Computed values

crystal & system & functional & remark & result \\
\hline
clean W(110) & MoCl5 adsorbed on a full inhibitor layer of trichloro(propyl)silane (bound by Si(nPr)Cl3 → SiC3H7* + 3 Cl*; 1.3 per nm²), less one molecule per cell,, 1.48 nm² cell & transition-state theory on r²SCAN+rVV10 & not checked against measurements; the inhibitors move aside, over an unknown barrier; with estimated vibrations & Arrhenius activation energy for molecular desorption (400 °C) 6.65 eV; base-10 logarithm of the Arrhenius A factor for non-dissociative desorption in s⁻¹ at 400 °C 18.7; log10 of the first-order rate constant for molecular desorption in s⁻¹ at 250 °C -45.5; log10 of the first-order rate constant for molecular desorption in s⁻¹ at 400 °C -31.1; log10 of the first-order rate constant for molecular desorption in s⁻¹ at 550 °C -22.1 \\
adsorbed MoOBr2 on Si-terminated Mo3Si(110) & - & detailed balance with unit sticking on RPBE//rev-vdW-DF2 & the same calculation in rev-vdW-DF2 missed its lab check on binding energies & desorption rate constant at 200 °C, log10(k/s⁻¹) -5.4; desorption rate constant at 300 °C, log10(k/s⁻¹) -1.2; desorption rate constant at 400 °C, log10(k/s⁻¹) 1.7 \\